InAl4Sb5 [R3m, No. 160] by revTPSS (remark: doubtful: it includes the strain energy of another functional's geometry) → formation energy -0.1 eV per atom
PbSnO3 [P4mm, No. 99], in the PbTiO3 lattice by GGA-PBEsol → lowest zone-centre optic mode frequency (negative when imaginary) 47.24 cm-1
TaCrC2 [P4/mmm] by optB86b-vdW → volume per atom 10 Å³/atom
TbYAl4 [P6/mmm, No. 191], (11-20) plane strained biaxially by +1.2% by GGA-PBEsol → unit-cell edge length a 4.556 Å, c lattice constant 7.005 Å, volumetric mass density 4.734 g/cm³, ⟨dNN⟩ 2.787 Å, minimum first-shell coordination distance d_min of Tb 3.133 Å, distance from terbium to the furthest atom in its first coordination sphere 3.502 Å
Lu2Sn2O7 [C2/m, No. 12] by GGA-PBE → computed E_gap 2.3 eV
SnCdO2 [P4mm, No. 99], in the SnZnO2 lattice by PBE+D3(BJ) (remark: without LO-TO splitting) → maximum zone-center phonon frequency (no LO-TO splitting) 485 cm-1
ThSi2 [Fm-3m, No. 225] by GGA-PBEsol (remark: doubtful) → Fermi velocity averaged over the Fermi surface 6.915 10⁵ m/s
Ba2ZrPbO6 [P4/mmm, No. 123] by AM05 → computed E_gap 0.4 eV
Si5C3Ge2 [R3m], +1% biaxial strain in the (0001) plane by GGA-PBEsol → volume per atom 14 Å³/atom
YIn2N3 [P-3m1] by GGA-PBE → volume per atom 14 Å³/atom
CuAgTa2O6 [R32] by PBE+U → average electron effective mass 0.64 m₀
Lu3PbS4 [Pm-3m] by LDA → mean density of states in a window of roughly ±0.2 eV centred on EF 0.450 states/eV per atom
KFeF3 [P4/mmm, No. 123], +3% shear, axes [001] and [110] by PET-OMat-S (machine-learned potential) → energy relative to the unstrained structure 0.940 meV per atom, σ_shear 0.677 GPa
Pb2Hg2SeTe3 [Cm, No. 8] by HSE06@PBE → computed direct band gap 1.197 eV
CaSb2O6 [P-31m, No. 162], in the PbSb2O6 lattice by GGA-PBEsol → harmonic mean of the directional hole effective masses 3.944 m₀
Bi2FeAlO6 [R3], +2% biaxial strain in the (0001) plane by PBEsol0 (remark: not the ground state) → magnetization M 0.5 μ_B/atom